{"compound": "GaRuMg2", "space_group": "P6_3/mmc", "system": "(10-10) face, 11.2 Å film", "method": "r2SCAN", "density of states within about 0.2 eV of the Fermi level [states/eV per atom]": 0.623}
{"compound": "In12YCa3", "space_group": "P4/mmm", "method": "BEEF-vdW", "remark": "doubtful", "density of states within about 0.4 eV of the Fermi level [states/eV per atom]": 0.490}
{"compound": "VMnKF6", "space_group": "P312", "method": "WC", "largest spin moment on one atom [μB]": 4.569}
{"compound": "ordered InSe0.5S0.5", "space_group": "P-3m1", "system": "neutral In vacancy (V_In) (next to 1 In and 3 Se), 32-atom cell", "method": "LDA", "remark": "doubtful", "net spin moment of the cell [μB]": 0.000, "largest spin moment on one atom [μB]": 0.000}
{"compound": "Sr4Mg3", "space_group": "I4/mmm", "method": "r²SCAN+D3(BJ)-ATM+SOC", "remark": "doubtful: it includes the strain energy of another functional's geometry", "formation energy [eV per atom]": -0.01}
{"compound": "BaCuGe3", "space_group": "I4mm", "system": "(100) surface, 9.0 Å film", "method": "r2SCAN", "calculated band gap [eV]": 0.00}
{"compound": "ordered Si0.5Ge0.5", "space_group": "C2", "system": "neutral Si vacancy (V_Si) (site 1 of 3), 30-atom cell, Ge-rich", "method": "HSE06", "remark": "doubtful: it includes the strain energy of another functional's geometry", "formation energy [eV]": 3.77}
{"compound": "Zr2Ge", "space_group": "P4/nmm", "system": "(100) surface, 9.8 Å film", "method": "PET-MAD-S 1.6 (machine-learned potential)", "surface energy [J/m²]": 1.79}
{"compound": "NiPd5", "space_group": "P4/mmm", "system": "(101) face, 10.6 Å film", "method": "PBEsol", "density of states within about 0.2 eV of the Fermi level [states/eV per atom]": 1.796, "spin polarisation near the Fermi level [%]": -40.66, "largest spin moment on one atom [μB]": 0.981}
{"compound": "HfCrSi", "space_group": "Pnma", "method": "r2SCAN", "lattice constant a [Å]": 6.688, "lattice constant b [Å]": 3.430, "lattice constant c [Å]": 7.836, "density [g/cm³]": 9.556, "mean distance to the nearest neighbour [Å]": 2.494, "shortest distance between two atoms [Å]": 2.410}
{"compound": "ZnPdLa2", "space_group": "P2_1/m", "system": "(110) face, 10.6 Å film", "method": "MS-PBEl", "remark": "doubtful: it includes the strain energy of another functional's geometry", "surface energy [J/m²]": 0.99}
{"compound": "Co2ZrY2", "space_group": "Immm", "system": "(100) face, 7.5 Å film", "method": "PBEsol", "surface energy [J/m²]": 1.54}
{"compound": "Sn5MgTe6", "space_group": "C2/m", "method": "PBEsol", "remark": "doubtful: the gap is so narrow that the bands may be inverted", "hole mass (harmonic mean over directions) [m_e]": 0.142}
{"compound": "ordered Ga0.625Al0.375P0.375As0.625", "space_group": "P3m1", "system": "Si replacing Ga (Si_Ga) (site 1 of 5), 1 in 15", "method": "HSE06", "remark": "doubtful: it includes the strain energy of another functional's geometry", "substitution energy [eV]": 1.81}
{"compound": "PbMgF6", "space_group": "R-3", "system": "(11-20) face, 13.3 Å film", "method": "HSE12", "electron affinity [eV]": 5.99}
{"compound": "Ni2ScLaSi2", "space_group": "P-3m1", "system": "(11-20) face, 4.1 Å film", "method": "PET-OMat-S (machine-learned potential)", "surface energy [J/m²]": 1.32}
{"compound": "In3Zn8La3", "space_group": "C2/m", "system": "Pb replacing In (Pb_In) (8-fold site), 1 in 6", "method": "LDA", "density of states within about 0.4 eV of the Fermi level [states/eV per atom]": 0.509}
{"compound": "InZnTi4O2", "space_group": "P-6m2", "method": "PBEsol+DMFT", "largest lasting moment of a d shell in the paramagnet [μB]": 0.233, "largest instantaneous moment of a d shell [μB]": 1.641}
{"compound": "SnSrRb2Te4", "space_group": "I-42m", "system": "(100) face, 13.0 Å film", "method": "HSE06", "ionization energy [eV]": 5.79}
{"compound": "indium sulfide", "space_group": "Fddd", "system": "neutral In vacancy (V_In) (site 1 of 2), 40-atom cell, S-rich", "method": "PET-OMat-S+D3(BJ) (machine-learned potential)", "formation energy [eV]": 3.42}
{"compound": "CaPdSn2", "space_group": "Cmcm", "method": "SOGGA", "remark": "doubtful: it includes the strain energy of another functional's geometry", "formation energy [eV per atom]": -0.74}
{"compound": "Zn4RhY", "space_group": "F-43m", "method": "PBEsol+DMFT", "largest lasting moment of a d shell in the paramagnet [μB]": 0.000, "largest instantaneous moment of a d shell [μB]": 1.122}
{"compound": "Cd4Mg2SSe5", "space_group": "Pm", "system": "Sb replacing Se (Sb_Se) (site 1 of 5), 1 in 10", "method": "r2SCAN", "net spin moment of the cell [μB]": 1, "largest spin moment on one atom [μB]": 0.338}
{"compound": "CrB-type GaSc", "system": "(100) face, 4.0 Å film", "method": "HISS", "calculated band gap [eV]": 0.00}